DFT-PBEsol gives the band of the C-H stretch of CH2 bonded to C and N (mixed with the symmetric C-H stretch of CH3 bonded to N; the lower in wavenumber of 2 such; 2 modes per cell) at the reacting site after the step Hf(NEtMe)4 → Hf(NEtMe)3* + NEtMe* on bare Si(100), with buckled dimers (p(2×2)) (1.2 nm² cell) (remark: the product may have lower forms) a harmonic freq. (intensity-weighted avg.) of 2836 cm^-1.